NbNiAu (C2/m) by DFT (r2SCAN) => average QTAIM atomic volume of Nb 13.7 Å³, average QTAIM atomic volume of Ni 12.9 Å³, average QTAIM atomic volume of Au 18.6 Å³